Computed values

| Formula | Case | Theory | Remark | Change in formation energy at -2% biaxial strain in the (001) plane in the most favourable orientation (charge 0) [meV] |
|---|---|---|---|---|
| indium(III) phosphide (InP) | complex of Mg at the In position and H at an interstitial site, global-minimum configuration found for each charge state | HSE06 | it may have changed its form | 38 |